Crystal  Symmetry  Theory  Remark  Result
Fe8HfNb3  P3m1  r2SCAN  -  Hf 5d orbital occupancy per atom 3.2; hafnium 5d band centre (filled states only, Fermi level at zero) -2.55 eV; Nb 4d orbital occupancy per atom 4.3; niobium 4d band centre (filled states only, Fermi level at zero) -2.34 eV; Fe 3d orbital occupancy per atom 6.7; iron 3d band centre (filled states only, Fermi level at zero) -2.67 eV
Al3Co  Cmcm  r2SCAN  -  elastic constant C44 90.8 GPa; elastic constant C55 110 GPa; elastic constant C66 98.8 GPa
LuB12  Fm-3m  r2SCAN  -  d_NN(B–B) 1.70 Å; Lu–B nearest-neighbor distance 2.77 Å
Ba3MoO9Rh2  P6_3/mmc  r2SCAN  -  m_e* 7.80 m_0
Ca3La3Si4  Amm2  r2SCAN  -  ε_1 at 633 nm 7.4; absorptive part ε_2 of the complex permittivity for 633 nm light 18
Hf2RhZr  P4/mmm  r2SCAN  -  elastic constant C11 202 GPa; elastic constant C12 112 GPa; elastic constant C13 93.0 GPa; elastic constant C33 173 GPa; elastic constant C44 69.6 GPa; elastic constant C66 45.5 GPa
BiHfTi2  P4/mmm  r2SCAN  -  mean interband ε″ (800–2500 nm) 26
NaORb  P4/nmm  r2SCAN  -  electron DOS effective mass 0.35 m_0; effective density of states in the conduction band at 300 K 5.1e+18 cm^-3; energy separation between the two lowest conduction bands 0.63 eV; effective mass of a hole (m*_h) 4.1 m_0; density-of-states mass m_d* for holes 6.4 m_0; valence-band effective DOS at 300 K 4e+20 cm^-3
Cl6LiTbTl2  P2_1/c  r2SCAN+rVV10 shifted to the HSE06 gap  4f levels left out  optical absorption edge at 1 μm⁻¹ (direct transitions only) 5.35 eV; theoretical energy difference ΔE (absorption onset minus band gap) 0.19 eV; optical absorption edge at 10 μm⁻¹ (direct transitions only) 5.46 eV; direct optical absorption coefficient α at λ = 589 nm 0.00 per μm; limiting efficiency of a 0.5-micrometre-thick solar cell based on the direct absorption spectrum 0.0 %
TaNbIr2  P4/mmm  r2SCAN  -  450 nm reflectance 59 %; 550 nm reflectance 53 %; 633 nm reflectance 47 %; 650 nm reflectance 46 %
GeTh2  I4/mcm  r2SCAN  -  Ge 4p orbital occupancy per atom 2.7; germanium 4p band centre (filled states only, Fermi level at zero) -2.29 eV
NbPtZn  P6_3/mmc  r2SCAN  -  theoretical energy gap including spin-orbit interaction 0.00 eV
IrO4Sc  P2_1/c  r2SCAN  -  magnitude of the spin contribution to the iridium magnetic moment in the presence of SOC 0.56 Bohr magnetons
Zr3Co7Cu2  R-3m  r2SCAN  -  Zr 4d orbital occupancy per atom 3.2; zirconium 4d band centre (filled states only, Fermi level at zero) -2.55 eV; Co 3d orbital occupancy per atom 7.8; cobalt 3d band centre (filled states only, Fermi level at zero) -2.46 eV; Cu 3d orbital occupancy per atom 9.7; copper 3d band centre (filled states only, Fermi level at zero) -3.68 eV
B2Co5InMg2  P4/mbm  r2SCAN  -  bulk modulus B 143 GPa
C12H9Cl2N3O4  P-1  r2SCAN+rVV10 shifted to the HSE06 gap  -  refractive index extrapolated to infinite wavelength 1.81; electronic part of the relative permittivity (ε_el) 3.26; real part of the complex refractive index at 589 nm 1.86; zero-frequency electronic birefringence Δn(0) 0.467; birefringence (λ = 589 nm) 0.526; Abbe no. 20